Calculated properties

Q: What does DFT-HSE06 give for monoclinic silver aluminum bismuth oxide (Ag2AlBiO4) (P2/m)?
A: The D_calc is 7.480 g cm⁻³, the average nearest-neighbor distance is 2.026 Å, the lattice parameter a is 5.799 Å, the lattice parameter b is 3.205 Å, the c-axis lattice parameter is 6.501 Å and the lattice angle β of the conventional cell is 108.6 degrees.

Q: What does DFT-PBEsol give for orthorhombic intermetallic Pt4Co2PdNi (Amm2)?
A: The average volume per atom is 13.5 A^3/atom.